Q: What does HSE06 with PBEsol spin-orbit and vibrational shifts give for Cu₂O doped to 10^18 cm⁻³ with sodium, grown at 680 °C in 10^−2 bar of hydrogen with the anion chemical potential a fraction 0 of the way from the anion-poor to the anion-rich limit, and subsequently annealed at 400 °C (remark: hydrogen from H2 or its compound with the anion, whichever gives it the lower chemical potential)?
A: The acceptor level E_A is 0.145 eV.

Q: What does VASP (PBEsol with hybrid band edges) give for Ca-doped CuScO₂ (10^17.6 cm⁻³) grown at 1100 °C with an anion share of 1 and a Cu share of 1?
A: The acceptor level E_A is 0.256 eV.

Q: What does HSE (33% exact exchange) with PBEsol spin-orbit shift give for ZnSe, doped with 10^18 cm⁻³ N, grown at 800 °C with anion share 0 and 10^0 bar of hydrogen, annealed at 800 °C?
A: The acceptor level E_A is 0.0820 eV.

Q: What does HSE06 with charged-cell correction give for WSe2, doped with 10^20.5 cm⁻³ Nb, grown at 1100 °C with anion share 0.3 and 10^−3.5 bar of hydrogen, annealed at 425 °C?
A: The acceptor level E_A is 0.139 eV.

Q: What does HSE (33% exact exchange) with PBEsol spin-orbit shift give for GaSb doped to 10^19.8 cm⁻³ with beryllium, grown at 700 °C in 10^−1 bar of hydrogen with the anion chemical potential a fraction 1 of the way from the anion-poor to the anion-rich limit, and subsequently annealed at 400 °C?
A: The acceptor level E_A is 0.0107 eV.

Task: estimate the HSE (33% exact exchange) with PBEsol spin-orbit and vibrational edge shifts result for CuI (Li doping 10^15.1/cm³, Cd doping 10^15/cm³, growth temp. 200°C, anion share 0.85).
Answer: acceptor level E_A 0.150 eV

Q: What does VASP (PBEsol with hybrid band edges) give for GeO₂ grown in a hydrogen ambient (10^−0.5 bar, 700 °C, anion share 0.9) with Al at a doping level of 10^18.3 cm⁻³ (remark: hydrogen from H2 or its compound with the anion, whichever gives it the lower chemical potential)?
A: The acceptor level E_A is 0.313 eV.

Task: estimate the HSE06 with PBEsol spin-orbit shift result for MoTe2, doped with 10^16.48 cm⁻³ Zr, grown at 800 °C with anion share 0.35.
Answer: acceptor level E_A 0.131 eV